formula, case, functional, remark, Gibbs free energy barrier at 25 °C (largest rise from the reactants or any preceding minimum) [kJ/mol]
aqueous-phase Si–H scission of Si(OH)F₂-H by the HF₂⁻ ion, "3 additional explicit waters, etchant concentration 1 mol/L, associative mechanism, alternative to the lowest-energy path located", DLPNO-CCSD(T)/CBS//B3LYP-D4 plus ωB97M-V/SMD solvation, this method missed its lab check, 67.1